Calculated properties

## FeRh2O4 (space group I41/amd)
r2SCAN+U results
modulus of rigidity (G): 52 GPa
tensile modulus: 143 GPa

## (01-18)-oriented rhombohedral Bi4CuLu2Mg2Ni surface (space group R3m, No. 160)
RPBE results
remark: relaxed again to a volume 12% larger than its try's
hydrogen adsorption energy calculated with the RPBE functional: -0.22 eV

## (110)-oriented tetragonal AgCdLiS4Si surface (space group I-4, No. 82)
r2SCAN+rVV10 results
surface energy γ: 0.70 J/m²

## (211)-oriented cubic CoO6Sr2Ta surface (space group Fm-3m, No. 225), no spin
DFT (r2SCAN) results
surface energy γ: 1.79 J/m²

## monoclinic C6Ga2Zr9 (space group C2/m, No. 12)
DFT (r2SCAN) results
density: 6.20 g/cm3
ΔE vs. competing phases: 114 meV atom⁻¹
cohesive energy Ec: 6.84 eV per atom
total density of states (TDOS) at EF: 0.34 per eV per atom

## Sr4AgTa3O12 (space group P21/c), (001) surface
DFT (r2SCAN) results
remark: perhaps lowered by a distortion
surface energy γ: 0.66 J/m²

## RbCu2Br3 (space group Pnma)
r2SCAN+rVV10 results
density: 4.65 g/cm3
ΔE vs. competing phases: 4 meV atom⁻¹
cohesive energy Ec: 3.15 eV per atom

## K4Li3Tl2Ga3F18 (space group P-3m1)
DFT (r2SCAN) results
density: 4.77 g/cm3
ΔE vs. competing phases: 8 meV atom⁻¹
cohesive energy Ec: 4.17 eV per atom

## orthorhombic LaN5TaTi3 (space group Pmmn, No. 59)
DFT (PBEsol) results
modulus of rigidity (G): 130 GPa
tensile modulus: 332 GPa

## trigonal Al7In5N7 (space group P3m1, No. 156), species: O2
DFT (r2SCAN) results
energy release (−ΔE) on reactive uptake of O2: 6.94 eV per molecule
first-step gravimetric O2 capacity: 13.9 %

## rhombohedral As6O25Ti5 (space group R-3, No. 148)
hybrid DFT (HSE06) results
E_form: -2.05 eV per atom

## trigonal magnesium hydride (space group P-3m1, No. 164)
r2SCAN+rVV10 results
density: 1.27 g/cm3
cohesive energy Ec: 2.36 eV per atom
experiment: MgH2 (P42/mnm): density 1.45 g/cm³, cohesive energy 658.3 kJ/mol (298.15 K, atomisation enthalpy at 298 K)